When a free-standing ZrO<sub>2</sub> slab (parent phase: tetragonal P42/nmc, orientation: (001), cation layers: 6) (3.6 × 3.6 × 5.2 Å cell setting, surface peroxide formed by adding 1 O per face per 26 Å² cell) is calculated with r2SCAN+rVV10 (remark: the same calculation in HSE06 missed its lab check; the k-mesh can miss a band edge), the ionisation energy from the bulk band edge (mean of both faces) is 8.19 eV. When a free-standing (010) film of 6 cation layers cut from monoclinic (P21/c) Hf0.5Zr0.5O2 (Hf and Zr in alternate planes, in-plane lattice relaxed, with areas as cut, bare) is calculated with one-shot HSE06 on r2SCAN+rVV10 orbitals and geometries (remark: this method missed its lab check; the k-mesh can miss a band edge), the ionization energy from the bulk VBM at the surface with the higher vacuum level is 8.89 eV and the IE from the bulk valence band edge (lower-E<sub>vac</sub> face) is 8.86 eV. We ran HSE06 on r2SCAN+rVV10 geometries on a vacuum-separated HfO<sub>2</sub> (-101) slab containing 8 cation layers and constructed from the monoclinic structure (space group P21/c) (under -3% biaxial strain, clean surfaces) (remark: this method missed its lab check; the k-mesh can miss a band edge) and found that its ionisation energy from the bulk band edge (mean of both faces) is 7.61 eV. We ran one-shot HSE06 on r2SCAN+rVV10 orbitals and geometries on a free-standing (010)-cut slab of Pbca TiO<sub>2</sub> (brookite) containing 5 layers of metal atoms (indices defined for lattice constants 9.2, 5.4, 5.1 Å, nothing adsorbed) (remark: this method missed its lab check; the k-mesh can miss a band edge) and found that its ionisation energy from the bulk band edge (mean of both faces) is 8.11 eV. When a (10-10)-cut slab of B4 (wurtzite, P63mc) ZnO with 8 cationic layers and vacuum on both sides (pristine surface) is calculated with r2SCAN+rVV10 (remark: the same calculation in HSE06 missed its lab check; the k-mesh can miss a band edge), the ionisation energy from the bulk band edge (mean of both faces) is 6.26 eV.